| Crystal | Symmetry | System | Theory | Remark | Result |
|---|---|---|---|---|---|
| t-ZrO2 | - | electron transport | PBEsol on HSE06 bands | - | conductivity effective mass m*_a (300 K) 0.66 m_e; c-axis conductivity mass at 300 K 2.1 m_e |
| delafossite AlAgO2 | R-3m | electron transport | PBEsol on HSE06 bands | - | conductivity effective mass m*_a (300 K) 1.1 m_e; c-axis conductivity mass at 300 K 0.27 m_e |
| tetragonal ordered MgTe0.75Se0.25 | P-4m2 | p-type transport | PBEsol on HSE06 bands with spin–orbit coupling | - | conductivity effective mass m*_a (300 K) 0.81 m_e; c-axis conductivity mass at 300 K 1.8 m_e |
| trigonal HgO | P3221 | electron transport | PBEsol on HSE06 bands with spin–orbit coupling | - | conductivity effective mass m*_a (300 K) 2.2 m_e; c-axis conductivity mass at 300 K 0.56 m_e |
| orthorhombic ordered Sc0.5Al0.5N | Pmc21 | p-type transport | PBEsol on HSE06 bands | - | m*_cond(300 K) 1.4 m_e; multivalley density of states effective mass (300 K) 1.7 m_e; effective density of states N_eff at 300 K 5.4 ×10¹⁹ per cm³; modeled Seebeck coefficient at a carrier concentration of 1 × 10¹⁸ cm⁻³ and 300 K 530 uV/K; electronic dielectric constant 5.10; total dielectric constant (electronic + ionic) 11.7 |
| MgZnO2 | Pmc21 | holes | PBEsol on HSE06 bands with spin–orbit coupling | - | conductivity effective mass m*_a (300 K) 1.6 m_e; conductivity effective mass along b at 300 K 14 m_e; c-axis conductivity mass at 300 K 3.5 m_e |
| orthorhombic InS | Pnnm | electron transport | PBEsol on HSE06 bands | - | conductivity effective mass m*_a (300 K) 0.73 m_e; conductivity effective mass along b at 300 K 0.23 m_e; c-axis conductivity mass at 300 K 0.48 m_e |
| zircon (ZrSiO4) | - | electron transport | PBEsol on HSE06 bands | - | conductivity effective mass m*_a (300 K) 2.3 m_e; c-axis conductivity mass at 300 K 11 m_e |
| orthorhombic PbS | Pnma | p-type transport | PBEsol on HSE06 bands with spin–orbit coupling | - | conductivity effective mass m*_a (300 K) 1.2 m_e; conductivity effective mass along b at 300 K 0.26 m_e; c-axis conductivity mass at 300 K 0.27 m_e |
| ilmenite-type ZnGeO3 | R-3 | electron transport | PBEsol on HSE06 bands | - | conductivity effective mass m*_a (300 K) 0.27 m_e; c-axis conductivity mass at 300 K 0.28 m_e |
| lithium niobite (NbLiO2) | - | electron transport | PBEsol on HSE06 bands with spin–orbit coupling | - | conductivity effective mass m*_a (300 K) 1.8 m_e; c-axis conductivity mass at 300 K 12 m_e |
| CuPN2 | I-42d | holes | PBEsol on HSE06 bands with spin–orbit coupling | The mobility isn't shown to be converged with the carriers' mesh of wavevectors | conductivity effective mass m*_a (300 K) 2.5 m_e; c-axis conductivity mass at 300 K 3.9 m_e |